Computed values

WRuCu2 [Ama2] by r2SCAN+D3(BJ)-ATM => E<sub>f</sub> 0.24 eV per atom
Rb<sub>2</sub>AgInBr<sub>4</sub> [P2/m] by optB88-vdW => computed min. direct gap 2.695 eV
Ir<sub>3</sub>CuAl<sub>4</sub> [P4/mmm] by MS-B86bl (remark: doubtful: it includes the strain energy of another functional's geometry) => E<sub>f</sub> -0.80 eV per atom
ordered Ag<sub>2</sub>CdIn<sub>0.5</sub>Ga<sub>0.5</sub> [Cmmm] by r2SCAN => E<sub>f</sub> 0.00 eV per atom
ordered Cs<sub>0.5</sub>Rb<sub>1.5</sub>PdH<sub>4</sub> [P-4] by SOGGA => computed bandgap 3.05 eV
Na2KPS4 [I-42m], on the lattice of Na2TlPS4 by r2SCAN => static dielectric constant κ 7.4
Ca<sub>6</sub>Al<sub>2</sub>O [C2/m] by MACE-MPA-0 (machine-learned potential) => isotropic shear modulus μ (Hill approximation) 10.33 GPa, E<sub>Hill</sub> 28.03 GPa, polycrystalline Poisson's ratio ν (Hill average) 0.357, polycrystalline P-wave velocity 4.689 km/s, transverse sound velocity v<sub>t</sub> of the polycrystalline aggregate 2.209 km/s, Debye temperature from elastic constants 246.5 K
TiMnRhPb [F-43m] by r2SCAN => cell volume per atom 15.4 Å3/atom
CoPtFe [Imm2] by LDA => net magnetization 1.54 μB/atom
Hf<sub>2</sub>C [R-3m] by PBEsol => compression modulus 148 GPa
Ti3In [I4/mmm], +1% uniaxial strain along [001] by HSE06 => lowest Γ-point phonon frequency excluding acoustic modes (imaginary reported as negative) 39.39 1/cm
Ca<sub>5</sub>B<sub>3</sub>O<sub>9</sub>F [Cm] by r2SCAN => shortest F–neighbor distance in the first coordination shell 2.357 Å, distance from F to its farthest first-shell neighbor 2.457 Å
MnBeGeSiAs<sub>4</sub> [I-4] by SevenNet-l3i5 (machine-learned potential) => compression modulus 69 GPa
Pb<sub>2</sub>NiF<sub>6</sub> [P-3] by BEEF-vdW => elastic constant C<sub>33</sub> 64.52 GPa, elastic constant C<sub>44</sub> 18.51 GPa, maximum local spin moment 1.686 μB, polycrystalline Poisson's ratio ν (Hill average) 0.304, polycrystalline P-wave velocity 3.197 km/s, transverse sound velocity v<sub>t</sub> of the polycrystalline aggregate 1.698 km/s
RbCsO [F-43m] by r2SCAN => E<sub>onset</sub> (α = 10 μm⁻¹) 2.900 eV, optical reflectance for 589 nm light 13.69 %, refractive index at 589 nm 2.175, extinction coefficient κ (λ = 589 nm) 0.000, refractive index at 193 nm 1.740, extinction coefficient κ (λ = 193 nm) 0.708
BaSnTe [P-6m2] by r2SCAN => resistivity–mean free path product in the basal plane 21.55 10⁻¹⁶ Ω m², ρ<sub>0</sub> × λ (∥ c) 17.65 10⁻¹⁶ Ω m²